First-principles data

Cd2SnO4 (C2/m), (100) surface, 10.0 Å film / r2SCAN / specific surface energy 0.70 J/m^2
Pd5Te2(100) surface (C2/m), 12.4 Å film / HSE06 (remark: doubtful: it includes the strain energy of another functional's geometry) / specific surface energy 1.02 J/m^2
NiTi (Pnma), (010) surface, 4.1 Å film / PBEsol / specific surface energy 2.28 J/m^2
MgAuCu2 (I4/mmm), (100) surface, 7.7 Å film / r²SCAN+SOC (remark: doubtful: it includes the strain energy of another functional's geometry) / specific surface energy 1.29 J/m^2
Zr2Nb (P4/nmm), (100) surface, 8.3 Å film / ADP (force field) / specific surface energy 1.33 J/m^2
V5Ir(100) surface (Cmmm), 8.5 Å film / r²SCAN+rVV10 / specific surface energy 3.24 J/m^2
IrRh2Pt (P4/mmm), (110) surface, 3.8 Å film / HSEsol+SOC (remark: doubtful: it includes the strain energy of another functional's geometry) / specific surface energy 2.91 J/m^2
LaBiO3 (R-3), (0001) surface, 9.9 Å film / PBEsol / specific surface energy 1.02 J/m^2
SrAu2Al2(100) surface (I4/mmm), 6.5 Å film / PBEsol / specific surface energy 1.10 J/m^2
LaCuZnGa2(100) surface (I-4m2), 8.5 Å film / PET-MAD-S 1.6 (machine-learned potential) / specific surface energy 1.27 J/m^2
Ti2PdCu2(110) surface (P4/nmm), 9.0 Å film / r²SCAN+SOC (remark: doubtful: it includes the strain energy of another functional's geometry) / specific surface energy 1.83 J/m^2
BaAuGa(001) surface (P213), 6.9 Å film / PBEsol / specific surface energy 0.78 J/m^2
LiMgBN2(100) surface (I-4m2), 11.3 Å film / HSEsol (remark: doubtful: it includes the strain energy of another functional's geometry) / specific surface energy 0.76 J/m^2
NaAg2Cl3 (I4/mmm), (100) surface, 7.8 Å film / PET-OMAD-S+D3(BJ) (machine-learned potential) / specific surface energy 0.58 J/m^2
Pd6Ag2B(111) surface (Fm-3m), 4.6 Å film / HSE12s (remark: doubtful: it includes the strain energy of another functional's geometry) / specific surface energy 1.10 J/m^2
Zr4GeC2As(11-20) surface (P-6m2), 6.7 Å film / PBEsol / specific surface energy 2.12 J/m^2
RuRh2Pt(100) surface (I4/mmm), 3.8 Å film / LDA (remark: doubtful: it includes the strain energy of another functional's geometry) / specific surface energy 3.19 J/m^2
YbNi4As2(001) surface (P42/mnm), 7.4 Å film / PBEsol / specific surface energy 1.79 J/m^2
Ca4PtAu(101) surface (P4/mmm), 8.1 Å film / r²SCAN+D3(BJ) / specific surface energy 0.62 J/m^2
MgZrSe2(10-10) surface (P63/mmc), 9.6 Å film / LDA (remark: doubtful: it includes the strain energy of another functional's geometry) / specific surface energy 1.16 J/m^2
Pb2HgS3(100) surface (C2/m), 18.0 Å film / HSE06 / specific surface energy 0.30 J/m^2
MgNi2Ga (P4/mmm), (110) surface, 6.2 Å film / r2SCAN / specific surface energy 1.32 J/m^2
Sc2GaSn3 (I41/amd), (101) surface, 8.2 Å film / HSE06 (remark: doubtful: it includes the strain energy of another functional's geometry) / specific surface energy 1.08 J/m^2
Pd6SnSb2(10-10) surface (P-62m), 6.4 Å film / r²SCAN+SOC / specific surface energy 1.07 J/m^2
La6P5S (C2/m), (010) surface, 18.9 Å film / HSE03 (remark: doubtful: it includes the strain energy of another functional's geometry) / specific surface energy 1.40 J/m^2
SrYAu2Zn2(11-20) surface (P-3m1), 6.8 Å film / PET-OMAD-S (machine-learned potential) / specific surface energy 1.01 J/m^2
Co3CuAl2(110) surface (P4mm), 5.9 Å film / HSE06 (remark: doubtful: it includes the strain energy of another functional's geometry) / specific surface energy 1.21 J/m^2
Ti3ZnAl2 (P4/mmm), (101) surface, 10.8 Å film / vdW-DF-cx (remark: doubtful: it includes the strain energy of another functional's geometry) / specific surface energy 2.25 J/m^2
Hf5VRu4 (P4/mmm), (110) surface, 6.8 Å film / PBEsol (remark: doubtful) / specific surface energy 2.44 J/m^2
TiRu2Al(110) surface (P4/mmm), 4.3 Å film / PBEsol / specific surface energy 2.65 J/m^2
ScHfTi2Sb2(100) surface (I4mm), 7.9 Å film / r2SCAN / specific surface energy 1.64 J/m^2
α-uranium(VI) oxide(10-10) surface (P-3m1), 13.0 Å film / rVV10+U / specific surface energy 0.86 J/m^2